Within r²SCAN on HSE06 geometries, the Va_N defect in GaN (charge 0, spin 1/2, about Cs symmetry, nucleus: Ga with 4 N at 1.94 to 1.95 Å, 3.2 Å from the atom with the most spin) is found to have a quadrupole coupling eQVzz/h of ⁶⁹Ga of 2.97 MHz and a net spin on the atom (in its Voronoi cell) of 0.011 electrons.
Within PBEsol on HSE06 geometries, the N_i defect in beta-Ga2O3 [No. 12] (charge 0, spin 1/2, about C1 symmetry, nucleus: Ga with 1 N at 1.94 Å and 5 O at 1.95 to 2.15 Å, 1.94 Å from the atom with the most spin) is found to have a quadrupole coupling eQVzz/h of ⁶⁹Ga of -25.3 MHz and a net spin on the atom (in its Voronoi cell) of 0.000 electrons.
A W_In-Va_In pair in InGaZnO4 [No. 10] (Ga and Zn ordered in rows, charge +1, spin 1/2, on the In site with 6 O at a mean 2.19 Å and the In site with 6 O at a mean 2.19 Å, about C1 symmetry, nucleus: Ga with 5 O at 1.87 to 2.16 Å, 4.78 Å from the atom with the most spin) was studied in HSE06, where its quadrupole coupling eQVzz/h of ⁶⁹Ga equals 7.79 MHz, its field-gradient asymmetry η equals 0.80 and its net spin on the atom (in its Voronoi cell) equals 0.000 electrons.